Calculated properties

compound & symmetry & case & theory & remark & result \\
\hline
W2MoSi6 & Fmmm & Ga substituting for Si (next to 1 Mo, 5 Si and 4 W), 1 in 18 & PBE & doubtful & density of states within about 0.4 eV of the Fermi level 0.168 states/eV per atom \\
Cu2InAlO4 & C2/m & (010) surface, 4.6 Å film & PBEsol & - & mean distance to the nearest neighbour 1.843 Å; distance between the film's outermost nuclei 3.252 Å; shortest distance between two atoms 1.759 Å \\
alpha-zirconium monosilicide(100) & - & 6.9 Å thick & LDA & - & work function 3.03 eV \\
disilicon dinitride oxide (Si2N2O) & - & (110) surface slab, thickness of about 9 Å, with substitution of the outermost N by P & PBEsol & - & ionization energy 5.82 eV \\
mitrofanovite Pt3Te4(10-11) & #166 & 10.3 Å thick & PBE & - & surface energy 0.69 J/m² \\
tetragonal silver indium ditelluride (AgInTe2) & #122 & (110) surface plane, 7.0 Å thick & HSE06@PBE & - & electron affinity 4.03 eV \\
monoclinic GaAlInP2As & #8 & - & r2SCAN & - & lattice constant a 17.52 Å; lattice constant b 4.008 Å; lattice constant c 8.030 Å \\
monoclinic BiSbSeTe2 & #10 & nanosheet, layer count 1 & r2SCAN+D3(BJ) & - & formation energy -0.21 eV per atom \\
HfSi2N4 & R3m & - & PBEsol & - & density 6.854 g/cm³; mean distance to the nearest neighbour 1.867 Å; lattice constant a 5.746 Å; lattice constant c 14.78 Å; mean distance from Si to its 3 nearest neighbours 1.844 Å \\
rhombohedral diantimony triselenide & - & neutral antimony-site vacancy (VSb), 35 atoms/cell & PBEsol+D3(BJ) & - & calculated gap between filled and empty levels 0.000 eV \\
monoclinic ordered Sb2Se1.5Te1.5 & #8 & nanosheet, layer count 1 & HSE06+D3(BJ) & doubtful & electron affinity 4.57 eV \\
trigonal ordered InAs0.5P0.5(11-20) & #156 & 4.2 Å thick & r2SCAN & - & surface energy 0.49 J/m² \\